Calculated properties

With LDA, we obtain for La6Ge2SeS3 (space group C2, No. 5) (remark: doubtful: it includes the strain energy of another functional's geometry) an energy of mixing from La3GeSe2 and La3GeS2 in the Immm structure of 2.769 meV/atom.